{"formula": "orthorhombic SnYGe (111) surface", "sg": "Cmcm", "xc": "DFT-r2SCAN", "work function Φ [eV]": 3.9}
{"formula": "tetragonal SnMg8 (211) surface", "sg": "I4/mmm", "xc": "DFT-r2SCAN", "work function Φ [eV]": 3.7}
{"formula": "ScIrAl", "sg": "Pnma", "case": "(201) surface", "xc": "DFT-r2SCAN", "work function Φ [eV]": 3.9}
{"formula": "tetragonal Nb2B (101) surface", "sg": "I4/mcm", "xc": "DFT-r2SCAN", "work function Φ [eV]": 3.4}
{"formula": "monoclinic Ag8Cd4Ge3NbTe12Se4 (010) surface", "sg": "Cm", "xc": "r2SCAN+rVV10", "work function Φ [eV]": 5.3}
{"formula": "MgNi2Si2", "sg": "Cmcm", "case": "(112) surface, no spin", "xc": "DFT-r2SCAN", "work function Φ [eV]": 4.6}
{"formula": "orthorhombic SnMgCe (210) surface", "sg": "Pnma", "xc": "DFT-PBEsol", "work function Φ [eV]": 3.7}
{"formula": "monoclinic Y6As5Te (10-1) surface", "sg": "C2/m", "xc": "r2SCAN+rVV10", "work function Φ [eV]": 3.5}
{"formula": "tetragonal NiZrGe2 (102) surface", "sg": "P4/nmm", "case": "treated as non-magnetic", "xc": "DFT-PBEsol", "work function Φ [eV]": 4.3}
{"formula": "hexagonal Al5Ba (21-32) surface", "sg": "P6/mmm", "xc": "DFT-PBEsol", "work function Φ [eV]": 3.6}
{"formula": "orthorhombic ZnPtCa (101) surface", "sg": "Pnma", "xc": "DFT-r2SCAN", "work function Φ [eV]": 2.9}
{"formula": "Ta5Al3C", "sg": "P63/mcm", "case": "(10-10) surface", "xc": "DFT-r2SCAN", "work function Φ [eV]": 4.6}
{"formula": "CaPd4Sb2", "sg": "P42/mnm", "case": "(201) surface", "xc": "DFT-r2SCAN", "work function Φ [eV]": 4.2}
{"formula": "Zr2NiGe2", "sg": "C2/m", "case": "(001) surface, no spin", "xc": "DFT (LDA)", "work function Φ [eV]": 4.8}
{"formula": "rhombohedral AuNb4 (01-18) surface", "sg": "R-3m", "xc": "DFT-r2SCAN", "work function Φ [eV]": 4.2}
{"formula": "tetragonal Co2BaGe2 (001) surface", "sg": "I4/mmm", "xc": "DFT-r2SCAN", "work function Φ [eV]": 1.3}
{"formula": "hexagonal Sc3In", "sg": "P63/mmc", "case": "(10-13) surface", "xc": "DFT-r2SCAN", "work function Φ [eV]": 3.5}
{"formula": "cubic perovskite NbBaO3 (110) surface", "xc": "r2SCAN+rVV10", "work function Φ [eV]": 3.1}
{"formula": "monoclinic Y8C3O2 (100) surface", "sg": "C2/m", "xc": "r2SCAN+rVV10", "work function Φ [eV]": 3.8}
{"formula": "trigonal Nb7Ba8O24 (0001) surface", "sg": "P-3m1", "xc": "DFT-r2SCAN", "work function Φ [eV]": 2.0}
{"formula": "orthorhombic Cu11Y3 (001) surface", "sg": "Immm", "xc": "DFT-r2SCAN", "work function Φ [eV]": 3.4}
{"formula": "full-Heusler SnFeRh2 (221) surface", "sg": "Fm-3m", "xc": "DFT-r2SCAN", "work function Φ [eV]": 4.3}
{"formula": "gamma-titanium aluminide (100) surface", "xc": "DFT-PBEsol", "work function Φ [eV]": 4.4}
{"formula": "tetragonal TlPd6Zr (112) surface", "sg": "P4/mmm", "xc": "DFT-r2SCAN", "work function Φ [eV]": 4.5}